We ran r2SCAN+rVV10 on In₄Te₂Se₃ (C2/m) and found that its average volume per atom is 27.0 Å³ per atom.